DFT-r2SCAN predicts that Ti2Mo2AlC3 (P3m1) has a unit cell dimension a of 3.038 Å and a c lattice constant of 23.67 Å.
DD-r²SCANH predicts that an In dopant on an Y site (In_Y) in MnS4Y2 (I4_1/amd) (substitution level 1/8) has a theoretical widest DOS gap near the Fermi level E_F of 2.624 eV, a theoretical gap between the highest occupied and lowest unoccupied levels of 2.624 eV, a cell spin magnetic moment of 20 μ_B and a max. atomic spin moment m_s of 4.516 μ_B.
r²SCAN+SOC gives a Hg dopant on an Al site (Hg_Al) (site 1 of 3) in Al4La2MgZn3 (C222) (substitution level 1/12) a density of electronic states g(E) within roughly 0.4 eV on either side of the Fermi level of 0.330 states/eV per atom.
DFT-r2SCAN predicts that the (010) surface of Nb3TaTi2 (P-1) (t_film = 5.3 Å) has a mean nearest-neighbour distance of 2.678 Å, a distance between the top and bottom atomic planes of the slab of 3.839 Å and a shortest interatomic distance d_min of 2.647 Å.